Within r2SCAN, BaIr2Zn (R-3m) is found to have an ε2 at 3 eV excluding the intraband (Drude) term of 10 and an ε2 at 5 eV excluding the intraband (Drude) term of 5.4. Pd3Zn8 (No. 12) was studied in r2SCAN, where its N(EF) equals 0.24 per eV per atom. ordered Ba0.5Sr0.5Al (No. 38) was studied in r2SCAN, where its μ0M equals 0.020 T and its spin polarization P at the Fermi energy equals -7 %. C8H14O10 (No. 14) was studied in r²SCAN+rVV10, where its volume per atom equals 8 Å^3/atom. Within r²SCAN+rVV10, Tl3O(OH) (No. 12) is found to have an electron effective mass along b of 0.33 mₑ, an effective electron mass at 11° to the ab-plane normal of 2.1 mₑ and an effective mass of electrons at an angle of 11° to the crystallographic a axis of 4.0 mₑ. Zr3RhPt2Zn2Al (No. 38) was studied in r2SCAN, where its σ_abs/V for a small spherical nanoparticle in water at λ = 400–700 nm equals 13 μm²/μm³ and its σ_abs/V for a small spherical nanoparticle in water at λ = 700–1350 nm equals 6.3 μm²/μm³. C15H11IO2S (No. 2) was studied in r²SCAN+rVV10, where its electron DOS effective mass equals 3.7 mₑ, its effective conduction band density of states (300 K) equals 1.8e+20 cm^-3, its CB1–CB2 separation equals 0.17 eV, its mh equals 3.8 mₑ, its hole DOS effective mass equals 5.6 mₑ and its hole effective density of states (Nv) at room temperature equals 3.4e+20 cm^-3. Within r²SCAN+rVV10, C9H13ClO4 (No. 4) is found to have a formation energy of -0.4 eV per atom.